Simulation summary

r2SCAN predicts that P substituting for O in RuO2 (P42/mnm) (1 in 16) has a length of lattice vector a of 4.567 Å, a unit-cell parameter c of 3.124 Å, an average of the 3 shortest interatomic distances from the doping site of 2.137 Å and a volumetric strain based on volume per atom of 4.450 %.